compound, symmetry, system, functional, change of the cell's net moment with one Cu atom added [μB]
orthorhombic Sc2SeTe2, "Fddd, orthorhombic", Cu interstitial, r2SCAN+rVV10, 0.00
orthorhombic niobium molybdenum oxide (Nb2Mo2O11), "P21212, orthorhombic", Cu interstitial, r²SCAN, 0.00